formula  space group  case  theory  remark  result
amorphous In-Ga-Zn-O (In:Ga:Zn = 3:2:1)  -  O atom (bonded to 3 Ga; 2.67 Å from the defect) at interstitial H (charge -1; as H on metal; nearest metals Ga at 1.6 Å, Zn at 1.8 Å, Ga at 2.9 Å, Ga at 3.2 Å and In at 3.4 Å)  LAK on r²SCAN geometries  such values missed their lab check; a learned potential made the glass; usually not the lowest form at this charge  NQCC C_Q for ¹⁷O 5.93 MHz
otherwise H-terminated InN(0001)-(2×2) with N adatoms  -  reaction Cl* + H* → HCl(g) (recombinative desorption) at an adatom and the nearest rest atom (N-H and In-Cl), in-plane supercell area 1.30 nm²  r²SCAN+rVV10  a structure isn't fully relaxed  zero-point energy correction to the reaction energy to the separated products -0.15 eV
nitrogen-doped polar orthorhombic HfO₂ (space group Pca2_1), N on 3.12% of anion sites, compensating V_O on 1.56% of O sites  -  Hf₃₂O₆₁N₂ cell, energetically most favorable orientation of this phase when held to the polar phase's (111) plane at +2% equibiaxial strain  r²SCAN+rVV10  not checked against measurements  computed bandgap energy (counting any defect levels) 3.80 eV
Rh(CH₂CHCH₂)(CO)₂ on CH₂CHCH₂-precovered Rh(211) (1.9 CH₂CHCH₂/nm²)  -  slab cell with a surface area of 1.07 nm²  rev-vdW-DF2  the layer rearranges into a higher form than its reference, and a lower one may exist  shortest Rh-Rh bond length at the adsorbate/surface interface 2.63 Å; shortest C-Rh distance (adsorbate C, surface Rh) 2.01 Å; d_C–C of the adsorbed species 1.46 Å; maximum Rh-C bond length within the adsorbate 2.13 Å; intra-adsorbate C–O bond length 1.18 Å
β-Si₃N₄  -  silicon-silicon pair (Si_N–Si_N), charge +1, spin 1/2, on the N site with 3 Si at a mean 1.73 Å and the N site with 3 Si at a mean 1.73 Å, about C3 symmetry, nucleus: N with 3 Si at 1.72 to 1.74 Å, 3.15 Å from the atom with the most spin, mean of 6 alike  DD-PBE0 on HSE06 geometries  this charge is never the stable one  ¹⁴N isotropic hyperfine coupling constant 1.86 MHz; nitrogen-14 anisotropic hyperfine parameter (A∥ − a)/2 0.93 MHz; ¹⁴N NQCC -2.13 MHz; ∫(ρ↑ − ρ↓) dV over the atom's Voronoi cell 0.016 electrons
anatase TiO₂ co-doped with 2 Y and 1 W on Ti sites per 8 formula units  -  relaxed to zero stress, lowest-energy configuration sampled, SG P1, axes as in ideal anatase, a ≤ b  LDA  the same calculation in r2SCAN+rVV10 missed its lab check; the anatase cell is partly reconstructed; the cell is polar, so this may be a frozen ferroelectric's response  soft-mode fraction of the ionic dielectric tensor component ε_ion,aa 0.12
Co(0001) (clean surface)  -  C atom (bonded to H, O and C, and to Co of the surface) of intact adsorbed butanal, adsorbed at a surface density of 1.19 × 10¹⁴ per cm²  RPBE ΔSCF on r²SCAN+rVV10 geometries  its lab check passed, but had no case like this  BE(C 1s) relative to the Fermi edge with single-line experimental calibration 284.76 eV
wurtzite ZnO  No. 186  lithium-copper pair (Li_Zn–Cu_Zn), charge -1, spin 1/2, about Cs symmetry, nucleus: Cu with 4 O at 1.86 to 2.02 Å, part of the defect and with the most spin  r²SCAN on HSE06 geometries  -  ∫(ρ↑ − ρ↓) dV over the atom's Voronoi cell 0.694 electrons